Pca2₁ Hf0.5Zr0.5O2 with 12.5% Gd on cation sites, compensated by vacancies on 3.12% of O sites, (111)-oriented film at 0% epitaxial strain, biaxial, one Hf14Zr14Gd4O62 special quasirandom structure, uniform switching through the t-phase by r²SCAN+rVV10 (remark: not checked against measurements; the tetragonal structure is distorted; the reversed state isn't stable) → energy barrier to the tetragonal phase 21.3 meV per formula unit